Calculated properties

According to r²SCAN, Cd substituting for In in InGa2AlSb4 [C2] (1 in 6) has a lattice constant a of 8.827 Å, a lattice constant b of 12.52 Å, a lattice constant c of 4.408 Å, a mean distance from the doped site to its 4 nearest neighbours of 2.754 Å and a change in volume per atom of -0.225 %.
At the rigid-ion Morse (force field) level, the high-temperature barium metasilicate(001) surface (18.7 Å film) shows a surface energy of 0.53 J/m2.
According to r²SCAN, Fe2CoPt2Ni3 [P4mm] has a density of states within about 0.4 eV of the Fermi level of 0.627 states/eV per atom, a spin polarisation near the Fermi level of -50.75 % and a largest spin moment on one atom of 3.304 μB.
At the MACE-MPA-0 (machine-learned potential) level, the SrSn2Te3(010) surface [Immm] (9.6 Å film) shows a surface energy of 0.24 J/m2.
According to BEEF-vdW, the In4AlAs5(100) surface [I-4] (14.2 Å film) has a calculated smallest direct gap of 0.925 eV.
According to GAM, Bi substituting for Sn (site 2 of 4) in Sn4GeSi7 [P1] (1 in 12) (remark: doubtful: it includes the strain energy of another functional's geometry) has a substitution energy of 0.82 eV.
At the r2SCAN+SOC level, the Mg3Y3PtPd2(10-10) surface [P-62m] (6.3 Å film) shows a work function of 3.15 eV.
According to HSE, the CaYIr(110) surface [F-43m] (7.1 Å film) (remark: doubtful: the gap is so narrow that the bands may be crossed or inverted) has a calculated band gap of 0.07 eV.
At the r²SCAN level, CoPt5Cu4 [P4/mmm] shows a density of states within about 0.2 eV of the Fermi level of 0.731 states/eV per atom, a spin polarisation near the Fermi level of -18.93 %, a shear modulus (Hill average) of 74.58 GPa, a Young's modulus (Hill average) of 200.5 GPa, an elastic constant C11 of 352.9 GPa and an elastic constant C12 of 133.7 GPa.
At the N12 level, the V_O^{0} defect (site 3 of 4) in Na4CoO4 [P-1] (36-atom cell) (remark: not the ground state; doubtful: the moment doesn't fit the electron count, so bands are partly filled on this k-mesh) shows a calculated widest gap near the Fermi level of 0.528 eV and a calculated gap between filled and empty levels of 0.000 eV.
At the r²SCAN level, the Cu_Pb defect in PbCd3SSe3 [Pmm2] (1 in 4) shows a calculated widest gap near the Fermi level of 0.984 eV and a calculated gap between filled and empty levels of 0.000 eV.
At the r²SCAN level, a sheet of Mg2VI6 [P-31m] (2 layers) shows an ionization energy of 5.45 eV.